strontium niobium oxynitride (SrNbO2N) [No. 108]; r²SCAN shifted to the HSE06 gap; photon energy at which the direct absorption coefficient reaches 1 μm⁻¹ 3.81 eV; theoretical blueshift of the absorption onset from the bandgap 1.07 eV; photon energy at which the direct absorption coefficient reaches 10 μm⁻¹ 4.52 eV; direct optical absorption coefficient α at λ = 589 nm 0.00 per μm; ideal solar cell efficiency η (thickness L = 0.5 μm, direct absorption) 1.3 %
LaAl(PO4)2 [No. 147]; r²SCAN shifted to the HSE06 gap; photon energy at which the direct absorption coefficient reaches 1 μm⁻¹ 7.50 eV; theoretical blueshift of the absorption onset from the bandgap 0.07 eV; photon energy at which the direct absorption coefficient reaches 10 μm⁻¹ 7.61 eV; direct optical absorption coefficient α at λ = 589 nm 0.00 per μm; ideal solar cell efficiency η (thickness L = 0.5 μm, direct absorption) 0.0 %
LaGa3SnS7 [No. 14]; r²SCAN shifted to the HSE06 gap; photon energy at which the direct absorption coefficient reaches 1 μm⁻¹ 3.14 eV; theoretical blueshift of the absorption onset from the bandgap 0.10 eV; photon energy at which the direct absorption coefficient reaches 10 μm⁻¹ 3.46 eV; direct optical absorption coefficient α at λ = 589 nm 0.00 per μm; ideal solar cell efficiency η (thickness L = 0.5 μm, direct absorption) 3.2 %
zinc hexafluorogermanate (ZnGeF6) [No. 148]; r²SCAN shifted to the HSE06 gap; photon energy at which the direct absorption coefficient reaches 1 μm⁻¹ 7.87 eV; theoretical blueshift of the absorption onset from the bandgap 0.60 eV; photon energy at which the direct absorption coefficient reaches 10 μm⁻¹ 8.51 eV; direct optical absorption coefficient α at λ = 589 nm 0.00 per μm; ideal solar cell efficiency η (thickness L = 0.5 μm, direct absorption) 0.0 %
LaAl3H12 [R-3m]; r²SCAN shifted to the HSE06 gap; photon energy at which the direct absorption coefficient reaches 1 μm⁻¹ 5.20 eV; theoretical blueshift of the absorption onset from the bandgap 0.43 eV; photon energy at which the direct absorption coefficient reaches 10 μm⁻¹ 5.66 eV; direct optical absorption coefficient α at λ = 589 nm 0.00 per μm; ideal solar cell efficiency η (thickness L = 0.5 μm, direct absorption) 0.0 %
La3Fe4CmO12 [No. 6]; r²SCAN+U shifted to the HSE06 gap; photon energy at which the direct absorption coefficient reaches 1 μm⁻¹ 3.73 eV; theoretical blueshift of the absorption onset from the bandgap 0.10 eV; photon energy at which the direct absorption coefficient reaches 10 μm⁻¹ 3.93 eV; direct optical absorption coefficient α at λ = 589 nm 0.00 per μm; ideal solar cell efficiency η (thickness L = 0.5 μm, direct absorption) 0.5 %
K3Tl5Br8 [No. 166]; r²SCAN+rVV10 shifted to the HSE06 gap; photon energy at which the direct absorption coefficient reaches 1 μm⁻¹ 3.28 eV; theoretical blueshift of the absorption onset from the bandgap 0.05 eV; photon energy at which the direct absorption coefficient reaches 10 μm⁻¹ 4.26 eV; direct optical absorption coefficient α at λ = 589 nm 0.00 per μm; ideal solar cell efficiency η (thickness L = 0.5 μm, direct absorption) 2.2 %
C18H22CuN4O6 [P-1]; r²SCAN+rVV10 shifted to the HSE06 gap; photon energy at which the direct absorption coefficient reaches 1 μm⁻¹ 4.47 eV; theoretical blueshift of the absorption onset from the bandgap 0.44 eV; photon energy at which the direct absorption coefficient reaches 10 μm⁻¹ 5.33 eV; direct optical absorption coefficient α at λ = 589 nm 0.00 per μm; ideal solar cell efficiency η (thickness L = 0.5 μm, direct absorption) 0.0 %
nitronium hexafluoroarsenate ((NO2)AsF6) [No. 12]; r²SCAN+rVV10 shifted to the HSE06 gap; photon energy at which the direct absorption coefficient reaches 1 μm⁻¹ 6.08 eV; theoretical blueshift of the absorption onset from the bandgap 0.11 eV; photon energy at which the direct absorption coefficient reaches 10 μm⁻¹ 6.31 eV; direct optical absorption coefficient α at λ = 589 nm 0.00 per μm; ideal solar cell efficiency η (thickness L = 0.5 μm, direct absorption) 0.0 %
CsLiSrCl4 [No. 11]; r²SCAN+rVV10 shifted to the HSE06 gap; photon energy at which the direct absorption coefficient reaches 1 μm⁻¹ 6.78 eV; theoretical blueshift of the absorption onset from the bandgap 0.28 eV; photon energy at which the direct absorption coefficient reaches 10 μm⁻¹ 7.48 eV; direct optical absorption coefficient α at λ = 589 nm 0.00 per μm; ideal solar cell efficiency η (thickness L = 0.5 μm, direct absorption) 0.0 %
Ag3TaF8 [C222]; r²SCAN+rVV10 shifted to the HSE06 gap; photon energy at which the direct absorption coefficient reaches 1 μm⁻¹ 3.52 eV; theoretical blueshift of the absorption onset from the bandgap 0.12 eV; photon energy at which the direct absorption coefficient reaches 10 μm⁻¹ 5.27 eV; direct optical absorption coefficient α at λ = 589 nm 0.00 per μm; ideal solar cell efficiency η (thickness L = 0.5 μm, direct absorption) 1.2 %
AcCmV2O8 [No. 119]; r²SCAN shifted to the HSE06 gap; photon energy at which the direct absorption coefficient reaches 1 μm⁻¹ 4.72 eV; theoretical blueshift of the absorption onset from the bandgap 0.39 eV; photon energy at which the direct absorption coefficient reaches 10 μm⁻¹ 5.20 eV; direct optical absorption coefficient α at λ = 589 nm 0.00 per μm; ideal solar cell efficiency η (thickness L = 0.5 μm, direct absorption) 0.0 %
Rb3BeH5 [No. 140]; r²SCAN shifted to the HSE06 gap; photon energy at which the direct absorption coefficient reaches 1 μm⁻¹ 4.50 eV; theoretical blueshift of the absorption onset from the bandgap 0.04 eV; photon energy at which the direct absorption coefficient reaches 10 μm⁻¹ 5.73 eV; direct optical absorption coefficient α at λ = 589 nm 0.00 per μm; ideal solar cell efficiency η (thickness L = 0.5 μm, direct absorption) 0.0 %
S4I2O15 [No. 1]; r²SCAN+rVV10 shifted to the HSE06 gap; photon energy at which the direct absorption coefficient reaches 1 μm⁻¹ 4.25 eV; theoretical blueshift of the absorption onset from the bandgap 0.51 eV; photon energy at which the direct absorption coefficient reaches 10 μm⁻¹ 4.89 eV; direct optical absorption coefficient α at λ = 589 nm 0.00 per μm; ideal solar cell efficiency η (thickness L = 0.5 μm, direct absorption) 0.0 %
Ca2MgFe(CO3)4 [No. 2]; r²SCAN+U shifted to the HSE06 gap; photon energy at which the direct absorption coefficient reaches 1 μm⁻¹ 5.85 eV; theoretical blueshift of the absorption onset from the bandgap 1.96 eV; photon energy at which the direct absorption coefficient reaches 10 μm⁻¹ 6.50 eV; direct optical absorption coefficient α at λ = 589 nm 0.00 per μm; ideal solar cell efficiency η (thickness L = 0.5 μm, direct absorption) 0.0 %
Hf7SiO16 [No. 2]; r²SCAN shifted to the HSE06 gap; photon energy at which the direct absorption coefficient reaches 1 μm⁻¹ 6.33 eV; theoretical blueshift of the absorption onset from the bandgap 0.19 eV; photon energy at which the direct absorption coefficient reaches 10 μm⁻¹ 6.69 eV; direct optical absorption coefficient α at λ = 589 nm 0.00 per μm; ideal solar cell efficiency η (thickness L = 0.5 μm, direct absorption) 0.0 %
CoIn(BO3)2 [No. 148]; r²SCAN+U shifted to the HSE06 gap; photon energy at which the direct absorption coefficient reaches 1 μm⁻¹ 4.37 eV; theoretical blueshift of the absorption onset from the bandgap 0.03 eV; photon energy at which the direct absorption coefficient reaches 10 μm⁻¹ 4.59 eV; direct optical absorption coefficient α at λ = 589 nm 0.00 per μm; ideal solar cell efficiency η (thickness L = 0.5 μm, direct absorption) 0.0 %
CsP4N7 [Pnma]; r²SCAN shifted to the HSE06 gap; photon energy at which the direct absorption coefficient reaches 1 μm⁻¹ 5.41 eV; theoretical blueshift of the absorption onset from the bandgap 0.19 eV; photon energy at which the direct absorption coefficient reaches 10 μm⁻¹ 6.22 eV; direct optical absorption coefficient α at λ = 589 nm 0.00 per μm; ideal solar cell efficiency η (thickness L = 0.5 μm, direct absorption) 0.0 %
RaHBr [P4/nmm]; r²SCAN+rVV10 shifted to the HSE06 gap; photon energy at which the direct absorption coefficient reaches 1 μm⁻¹ 4.95 eV; theoretical blueshift of the absorption onset from the bandgap 0.60 eV; photon energy at which the direct absorption coefficient reaches 10 μm⁻¹ 5.74 eV; direct optical absorption coefficient α at λ = 589 nm 0.00 per μm; ideal solar cell efficiency η (thickness L = 0.5 μm, direct absorption) 0.0 %
C5H8N2O4S [No. 14]; r²SCAN+rVV10 shifted to the HSE06 gap; photon energy at which the direct absorption coefficient reaches 1 μm⁻¹ 4.77 eV; theoretical blueshift of the absorption onset from the bandgap 0.01 eV; photon energy at which the direct absorption coefficient reaches 10 μm⁻¹ 4.80 eV; direct optical absorption coefficient α at λ = 589 nm 0.00 per μm; ideal solar cell efficiency η (thickness L = 0.5 μm, direct absorption) 0.0 %
C11H13Cl2N3OPt [No. 2]; r²SCAN+rVV10 shifted to the HSE06 gap; photon energy at which the direct absorption coefficient reaches 1 μm⁻¹ 3.42 eV; theoretical blueshift of the absorption onset from the bandgap 0.02 eV; photon energy at which the direct absorption coefficient reaches 10 μm⁻¹ 3.77 eV; direct optical absorption coefficient α at λ = 589 nm 0.00 per μm; ideal solar cell efficiency η (thickness L = 0.5 μm, direct absorption) 1.5 %
C13H11CdCl2NO5 [No. 4]; r²SCAN+rVV10 shifted to the HSE06 gap; photon energy at which the direct absorption coefficient reaches 1 μm⁻¹ 4.09 eV; theoretical blueshift of the absorption onset from the bandgap 0.02 eV; photon energy at which the direct absorption coefficient reaches 10 μm⁻¹ 4.17 eV; direct optical absorption coefficient α at λ = 589 nm 0.00 per μm; ideal solar cell efficiency η (thickness L = 0.5 μm, direct absorption) 0.0 %
Fr2HgF4 [No. 139]; r²SCAN shifted to the HSE06 gap; photon energy at which the direct absorption coefficient reaches 1 μm⁻¹ 5.12 eV; theoretical blueshift of the absorption onset from the bandgap 1.43 eV; photon energy at which the direct absorption coefficient reaches 10 μm⁻¹ 5.33 eV; direct optical absorption coefficient α at λ = 589 nm 0.00 per μm; ideal solar cell efficiency η (thickness L = 0.5 μm, direct absorption) 0.0 %
HgMnCl4 [No. 166]; r²SCAN+U+rVV10 shifted to the HSE06 gap; photon energy at which the direct absorption coefficient reaches 1 μm⁻¹ 4.11 eV; theoretical blueshift of the absorption onset from the bandgap 0.68 eV; photon energy at which the direct absorption coefficient reaches 10 μm⁻¹ 4.96 eV; direct optical absorption coefficient α at λ = 589 nm 0.00 per μm; ideal solar cell efficiency η (thickness L = 0.5 μm, direct absorption) 0.2 %